Computed values

Crystal; Symmetry; Method; Lowest direct band-to-band transition energy minus band gap in DD-r2SCANH [eV]
Ba1 C1 Cl1 N1 S1; No. 11; DD-r2SCANH with spin-orbit coupling; 0.12
Hf1 O8 Zr3; No. 2; DD-r2SCANH with spin-orbit coupling; 0.06
Pt2 Rb1 S3; No. 166; DD-r2SCANH with spin-orbit coupling; 0.00
magnesium gallium oxide; No. 14; DD-r2SCANH with spin-orbit coupling; 0.05
δ-tantalum oxide nitride; -; DD-r2SCANH with spin-orbit coupling; 0.39
Cu2 Ga1 In1 Te4; No. 82; DD-r2SCANH with spin-orbit coupling; 0.00
As2 Ba1 P1; No. 12; DD-r2SCANH with spin-orbit coupling; 0.45
Br2 Rb4 S1; No. 141; DD-r2SCANH with spin-orbit coupling; 0.00